{"formula": "Ni2N", "sg": "P4/mmm", "case": "(110) surface, no spin", "xc": "DFT-r2SCAN", "work function [eV]": 4.7}
{"formula": "SiAs4Te7", "sg": "P-3m1", "xc": "r²SCAN+D4", "bulk modulus K [GPa]": 36}
{"formula": "defect chalcopyrite ZnGa2Se4", "sg": "I-4", "xc": "r²SCAN+rVV10", "formation energy [eV per atom]": -0.8}
{"formula": "GaTi6Sb", "sg": "Pm-3", "xc": "DFT-r2SCAN", "ρ [g cm⁻³]": 5.83, "energy relative to competing phases [meV atom⁻¹]": 18, "cohesive energy [eV per atom]": 4.56, "Fermi-level density of states [per eV per atom]": 0.97}